Calculated properties

formula	system	method	remark	Fermi level, counted upwards from the conduction band minimum, at which the ion takes two electrons and parts into a neutral O vacancy and a distant ion (charge +1) [eV]
Cl on O's site in amorphous InGaZnO4 (cooled at 270 K/ps)	at an O site originally bonded to Ga at 1.82 Å, In at 2.14 Å, In at 2.32 Å	DD-PBE0	a learned potential made the glass; not checked against measurements; one site in one model; includes a lasting rearrangement of the glass	0.01